formula & space group & system & theory & remark & result \\
\hline
cubic trivanadium silicide & - & Pb replacing Si ($\mathrm{Pb_{Si}}$), Pb doping level: 25% & HSE06 & - & density of states N(E) averaged over approximately E$_{F}$ ± 0.4 eV 0.730 states/eV per atom \\
SrNiIn & Pnma & - & GGA-PBEsol & - & density of states N(E) averaged over approximately E$_{F}$ ± 0.4 eV 0.647 states/eV per atom \\
AuCu I & - & vanadium replacing Cu, 1 in every 16 substituted & vdW-DF2 & - & density of states N(E) averaged over approximately E$_{F}$ ± 0.4 eV 0.377 states/eV per atom; spin polarization near E$_{F}$ 13.50 %; net spin magnetization integrated over the cell 2.068 μB; max. atomic spin moment m$_{s}$ 1.858 μB \\
Mg$_{5}$Rh$_{2}$Pt & Pbam & Ni replacing Pt ($\mathrm{Ni_{Pt}}$), 1 in every 4 substituted & vdW-DF-cx & - & density of states N(E) averaged over approximately E$_{F}$ ± 0.4 eV 0.404 states/eV per atom \\
VCr$_{7}$Fe & Fmm2 & - & r²SCAN & - & density of states N(E) averaged over approximately E$_{F}$ ± 0.4 eV 0.781 states/eV per atom; spin polarization near E$_{F}$ 26.58 %; max. atomic spin moment m$_{s}$ 2.145 μB; mixing energy relative to VCr$_{8}$ and VFe$_{8}$ in the I4/mmm structure 80.44 meV/atom \\
ordered GaAs$_{0.375}$Sb$_{0.625}$ & P1 & neutral As-site vacancy ($\mathrm{V_{As}}$) (site 1 of 3), 32 atoms/cell & r²SCAN & - & density of states N(E) averaged over approximately E$_{F}$ ± 0.4 eV 0.108 states/eV per atom \\
ordered TaW$_{0.5}$Mo$_{0.5}$S$_{4}$ & P$\bar{6}$m2 & Sb replacing S ($\mathrm{Sb_{S}}$) (site 2 of 4), Sb doping level: 3.12% & r²SCAN & - & density of states N(E) averaged over approximately E$_{F}$ ± 0.4 eV 0.420 states/eV per atom \\
L21 MnCo$_{2}$Al & - & Ni replacing Co ($\mathrm{Ni_{Co}}$), Ni doping level: 12.5% & HSE06 & - & density of states N(E) averaged over approximately E$_{F}$ ± 0.4 eV 0.426 states/eV per atom; spin polarization near E$_{F}$ -43.65 %; net spin magnetization integrated over the cell 26.16 μB; max. atomic spin moment m$_{s}$ 3.872 μB \\
Co$_{4}$PtNi$_{8}$ & C2/m & - & GGA-PBEsol & - & density of states N(E) averaged over approximately E$_{F}$ ± 0.4 eV 1.270 states/eV per atom; spin polarization near E$_{F}$ -63.40 %; isotropic shear modulus μ (Hill approximation) 111.7 GPa; Young's modulus E in the Hill approximation 289.6 GPa; max. atomic spin moment m$_{s}$ 1.752 μB; ν$_{VRH}$ 0.296 \\
Ni$_{3}$In$_{2}$Se$_{2}$ shandite & - & Pt replacing Ni ($\mathrm{Pt_{Ni}}$), 1 in every 12 substituted & GGA-PBEsol & - & density of states N(E) averaged over approximately E$_{F}$ ± 0.4 eV 0.501 states/eV per atom \\
ordered TiV$_{4}$Ge$_{0.5}$Si$_{2.5}$ & P1 & neutral Ti-site vacancy ($\mathrm{v_{Ti}}$), 32 atoms/cell & HSE06 & - & density of states N(E) averaged over approximately E$_{F}$ ± 0.4 eV 0.490 states/eV per atom \\
Pt4Cu3 & I4/mmm & Ni substituting for Pt (site 1 of 2), 1 in 20 & r2SCAN+SOC & - & density of states N(E) averaged over approximately E$_{F}$ ± 0.4 eV 0.834 states/eV per atom \\
CaCu$_{2}$O$_{3}$ & Pmmn & - & vdW-DF2 & - & density of states N(E) averaged over approximately E$_{F}$ ± 0.4 eV 0.285 states/eV per atom \\
HfZrVS$_{6}$ & R3 & neutral vanadium-site vacancy ($\mathrm{v_{V}}$), 36 atoms/cell & rVV10 & - & density of states N(E) averaged over approximately E$_{F}$ ± 0.4 eV 0.393 states/eV per atom; net spin magnetization integrated over the cell 0.000 μB; max. atomic spin moment m$_{s}$ 0.000 μB \\
TaPd$_{2}$ & Immm & Co replacing Pd ($\mathrm{Co_{Pd}}$), 1 in every 18 substituted & r²SCAN & - & density of states N(E) averaged over approximately E$_{F}$ ± 0.4 eV 0.579 states/eV per atom \\
In$_{3}$Se & C2/m & - & mBEEF & - & density of states N(E) averaged over approximately E$_{F}$ ± 0.4 eV 0.361 states/eV per atom \\
HfNbNi2Si4 & P4mm & - & EV93 & - & density of states N(E) averaged over approximately E$_{F}$ ± 0.4 eV 0.549 states/eV per atom; spin polarization near E$_{F}$ -5.83 % \\
CaNbSn & I4/mmm & - & GGA-PBEsol & - & density of states N(E) averaged over approximately E$_{F}$ ± 0.4 eV 0.616 states/eV per atom; isotropic shear modulus μ (Hill approximation) 23.65 GPa; Young's modulus E in the Hill approximation 63.60 GPa; C$_{11}$ 88.84 GPa; C$_{12}$ 85.21 GPa; C$_{13}$ 40.68 GPa \\
BaSrIr4CuSb3 & I212121 & - & LDA (VWN) & - & density of states N(E) averaged over approximately E$_{F}$ ± 0.4 eV 0.569 states/eV per atom \\
Mg$_{3}$RhZn$_{8}$ & Cm & neutral Zn-site vacancy ($\mathrm{V_{Zn}}$) (site 3 of 4), 36 atoms/cell & SG4 & doubtful: a label or description may not fit the structure that was computed & density of states N(E) averaged over approximately E$_{F}$ ± 0.4 eV 0.274 states/eV per atom \\
La2IrNi4Sb3 & P-4m2 & neutral Ni vacancy (site 1 of 3), 30-atom cell & r2SCAN+rVV10 & - & density of states N(E) averaged over approximately E$_{F}$ ± 0.4 eV 0.872 states/eV per atom \\
RuAl$_{6}$Si$_{2}$ & P31m & neutral Al-on-Si antisite ($\mathrm{Al_{Si}}$), 27 atoms/cell & HSE06 & - & density of states N(E) averaged over approximately E$_{F}$ ± 0.4 eV 0.253 states/eV per atom \\
Mg$_{8}$Au$_{3}$Bi$_{2}$ & Cmmm & neutral Au-site vacancy ($\mathrm{V_{Au}}$) (12-fold site), 26 atoms/cell & r²SCAN & doubtful & density of states N(E) averaged over approximately E$_{F}$ ± 0.4 eV 0.287 states/eV per atom \\
delta-Pd$_{2}$Al$_{3}$ & - & Nb replacing Pd ($\mathrm{Nb_{Pd}}$), 1 in every 18 substituted & HISS & - & density of states N(E) averaged over approximately E$_{F}$ ± 0.4 eV 0.247 states/eV per atom \\
W$_{2}$Mo & Cmmm & neutral W-site vacancy ($\mathrm{V_{W}}$) (next to 4 Mo and 4 W), 24 atoms/cell & r2SCAN+rVV10 & - & density of states N(E) averaged over approximately E$_{F}$ ± 0.4 eV 0.556 states/eV per atom \\
Sr6N2OF3 & C2/m & neutral N interstitial, 36-atom cell & GGA-PBEsol & - & density of states N(E) averaged over approximately E$_{F}$ ± 0.4 eV 0.007 states/eV per atom \\
gadolinium nickelate (GdNiO$_{3}$) & R$\bar{3}$c & - & r²SCAN & doubtful & density of states N(E) averaged over approximately E$_{F}$ ± 0.4 eV 0.112 states/eV per atom \\
Pd$_{2}$Au$_{7}$CuSn$_{6}$ & Pm & - & optB88-vdW & - & density of states N(E) averaged over approximately E$_{F}$ ± 0.4 eV 0.362 states/eV per atom \\
IrRhZnGa & F-43m & - & r²SCAN & - & density of states N(E) averaged over approximately E$_{F}$ ± 0.4 eV 0.255 states/eV per atom \\
rutile-type ruthenium dioxide & - & Mo replacing Ru ($\mathrm{Mo_{Ru}}$), 1 in every 8 substituted & GGA-PBEsol & - & density of states N(E) averaged over approximately E$_{F}$ ± 0.4 eV 0.664 states/eV per atom \\
Si$_{5}$C & P$\bar{3}$m1 & B replacing C ($\mathrm{B_{C}}$), 1 in every 6 substituted & SG4 & - & density of states N(E) averaged over approximately E$_{F}$ ± 0.4 eV 0.129 states/eV per atom \\
Pd$_{3}$Ag$_{2}$Al & C2/m & - & TM & - & density of states N(E) averaged over approximately E$_{F}$ ± 0.4 eV 0.271 states/eV per atom \\